DFT results

r²SCAN gives an unsupported 0.61-nm-thick nanosheet with (110) faces, made of NiAl (Pm-3m) (slab of 3 atomic layers, ordered Cl adlayer (8.6 atoms/nm²) on the top surface) a Fermi-level DOS normalized per conductor atom of 0.406 states/(eV atom).
r²SCAN on PBEsol geometries gives randomly placed Mo vacancies in Al5Mo (R-3c) (6.2 per 100 lattice sites, or 38% of the Mo sites) a N(EF) of 0.31 states/(eV atom).
PBEsol + non-self-consistent spin-orbit coupling on rescaled r²SCAN geometries predicts that an unsupported 4.04-nm-thick nanosheet with (110) faces, made of W (Im-3m) (18-layer slab) has a N(EF) of 0.485 states/(eV atom).
GGA-PBEsol gives randomly distributed Mo vacancies in Mo2N (I4_1/amd) (concentration 5% on the molybdenum sublattice, 3.1 per 100 sites overall) (remark: the perfect host distorts too; even the perfect host changes shape in PBEsol, so it may not keep this structure) a N(EF) of 0.54 states/(eV atom).
RPBE on rescaled r²SCAN geometries gives a free-standing 0.99 nm thick (110) film of CuAl2 (I4/mcm) (9 atomic layers, both faces Al-terminated and cut 1.35 Å above the next Al layer, with 4.9 H atoms/nm² adsorbed in an ordered layer on the top face) a Fermi-level DOS normalized per conductor atom of 0.393 states/(eV atom).
PBEsol on rescaled r²SCAN geometries gives an unsupported 0.75-nm-thick nanosheet with (100) faces, made of RuAl (Pm-3m) (5-atomic-layer slab, Al termination on both surfaces, ordered N overlayer adsorbed on the upper one at a coverage of 5.6 atoms/nm²) a Fermi-level DOS normalized per conductor atom of 0.421 states/(eV atom).
PBEsol + non-self-consistent spin-orbit coupling on rescaled r²SCAN geometries gives an unsupported 0.27-nm-thick nanosheet with (110) faces, made of Ir (Fm-3m) (2-layer slab) a N(EF) of 1.09 states/(eV atom).
r²SCAN on PBEsol geometries predicts that Co randomly substituted for Al in CoAl (Pm-3m) (6.1 per 100 lattice sites, i.e. 12% of the Al sublattice, ferromagnetic initialization) (remark: this functional tends to overestimate metals' moments) has a N(EF) of 0.36 states/(eV atom).
r²SCAN on PBEsol geometries predicts that Ge randomly substituted for Si in MoSi2 (I4/mmm) (concentration 5% on the silicon sublattice, 3.2 per 100 sites overall) has a N(EF) of 0.066 states/(eV atom).
PBEsol on rescaled r²SCAN geometries gives an unsupported 1.51-nm-thick nanosheet with (0001) faces, made of Os (P6_3/mmc) (7-layer slab) a N(EF) of 0.874 states/(eV atom).
PBEsol on rescaled r²SCAN geometries gives an unsupported 0.62-nm-thick nanosheet with (111) faces, made of NiSi2 (Fm-3m) (6 atomic planes, both surfaces ending in Si 0.78 Å above the adjacent Ni plane as cut, ordered Cl overlayer adsorbed on the upper surface at a coverage of 8 atoms nm⁻²) a Fermi-level DOS normalized per conductor atom of 0.519 states/(eV atom).
GGA-PBEsol gives randomly distributed W vacancies in WSi2 (I4/mmm) (concentration 37% on the tungsten sublattice, 12.2 per 100 sites overall) (remark: many defects may have changed form on relaxing; a cell changed shape, which a film might not allow) a N(EF) of 0.22 states/(eV atom).
r²SCAN on PBEsol geometries gives C atoms randomly occupying interstitial sites in TiSi2 (Fddd) (defect-to-lattice-site ratio 2.9:100) a N(EF) of 0.29 states/(eV atom).
RPBE on rescaled r²SCAN geometries gives an unsupported 1.94-nm-thick nanosheet with (100) faces, made of RhAl (Pm-3m) (13 atomic layers, symmetric Al termination) a N(EF) of 0.480 states/(eV atom).
RPBE on rescaled r²SCAN geometries gives a free-standing 0.67 nm thick (010) film of NiSi (Pnma) (4 atomic layers, with 3.5 F atoms/nm² adsorbed in an ordered layer on the top face) a Fermi-level DOS normalized per conductor atom of 0.397 states/(eV atom).
GGA-PBEsol gives randomly placed Si atoms on Ti sites in TiSi (Pnma) (6.2 per 100 lattice sites, or 12% of the Ti sites) (remark: many defects may have changed form on relaxing) a N(EF) of 0.46 states/(eV atom).
GGA-PBEsol gives randomly placed N vacancies in TiN (Fm-3m) (2.9 per 100 lattice sites, or 6% of the N sites) a N(EF) of 0.39 states/(eV atom).
r²SCAN gives an unsupported 1.72-nm-thick nanosheet with (111) faces, made of ZrN (Fm-3m) (13 atomic layers, symmetric Zr termination) (remark: magnetic here, unlike the bulk, perhaps spuriously; functionals differ widely on its moments) a N(EF) of 0.412 states/(eV atom).
r²SCAN predicts that a freestanding 0.65-nm-diameter nanowire oriented along the [100] direction of Ta (Im-3m) (periodic cell containing 6 atoms) has a N(EF) of 1.31 states/(eV atom).
RPBE on rescaled r²SCAN geometries predicts that a freestanding 0.87-nm-diameter nanowire oriented along the [100] direction of Ag (Fm-3m) (periodic cell containing 14 atoms) has a N(EF) of 0.516 states/(eV atom).
PBEsol on rescaled r²SCAN geometries predicts that a free-standing 1.01 nm thick (0001) film of TaN (P-6m2) (7 atomic layers, both faces Ta-terminated) (remark: functionals differ widely on its moments) has a N(EF) of 0.409 states/(eV atom).
PBEsol on rescaled r²SCAN geometries gives an unsupported 0.51-nm-thick nanosheet with (111) faces, made of CoSi (P2_13) (8 atomic planes, top and bottom surfaces differ, upper one terminated by Co and cut 0.71 Å above the nearest underlying Si plane) (remark: a lower magnetic state may have been missed; functionals differ widely on its moments) a N(EF) of 0.954 states/(eV atom).
RPBE on rescaled r²SCAN geometries gives an unsupported 0.66-nm-thick nanosheet with (111) faces, made of Rh (Fm-3m) (slab of 3 atomic layers, ordered H adlayer (8 atoms/nm²) on the top surface) (remark: functionals differ widely on its moments) a Fermi-level DOS normalized per conductor atom of 1.85 states/(eV atom).
GGA-PBEsol gives a freestanding 0.87-nm-diameter nanowire oriented along the [2-1-10] direction of Co (P6_3/mmc) (periodic cell containing 14 atoms) a N(EF) of 1.12 states/(eV atom).